Simulation summary

Task: estimate the DFT-r2SCAN result for La3SbO3 (C2/c).
Answer: net moment 0.00 μB/atom

Q: What does r²SCAN+rVV10 give for InSnSe3 (R-3)?
A: The net moment is 0.00 μB/atom.

Q: What does r²SCAN+rVV10 give for SbSe (P21/m)?
A: The net moment is 0.00 μB/atom.

Q: What does r²SCAN+U give for VB2O4 (Pbcn)?
A: The net moment is 0.00 μB/atom.

Q: What does r²SCANh give for Ni3MnO6 (R3)?
A: The net moment is 0.10 μB/atom.

Q: What does DFT-r2SCAN give for Zr3CuSi3As3 (P4/nmm)?
A: The net moment is 0.00 μB/atom.

Task: estimate the r²SCAN+rVV10 result for RbLi2I2Br (Pnma).
Answer: net moment 0.00 μB/atom

Q: What does r²SCAN+rVV10 give for AgSbS2 (R-3)?
A: The net moment is 0.00 μB/atom.

Task: estimate the DFT-r2SCAN result for Zr4Pd4Sn3Sb (P-43m).
Answer: net moment 0.00 μB/atom

Q: What does r²SCAN+rVV10 give for Sc3IrO6 (R-3)?
A: The net moment is 0.00 μB/atom.

Q: What does DFT-r2SCAN give for Ti7MoN8 (Fm-3m)?
A: The net moment is 0.00 μB/atom.

Q: What does DFT-r2SCAN give for TiBeB (Imma)?
A: The net moment is 0.00 μB/atom.